DFT results

Calculations on C on the N site neighboring S on the N site in c-BN (charge 0, atom: B with 1 C at 1.54 Å, 2 N at 1.55 Å and 1 S at 1.78 Å, 1.5 Å from the defect) with PBEsol ΔSCF on r2SCAN geometries (remark: such values missed their lab check, which had only other elements) yield a core-level B 1s binding-energy shift (relative to the perfect crystal) of -1.31 eV.